S-decorated O vacancy near the interface of amorphous SiO2 on amorphous InGaZnO4, 0.7 Å into the amorphous InGaZnO4 from interface 2
functional: DFT (r2SCAN)
remark: one site in one model; shallow levels aren't counted
stable charge state at the a-InGaZnO4 VBM: 2 e
stable charge q with the Fermi energy at the amorphous InGaZnO4 conduction-band edge: 0.00 e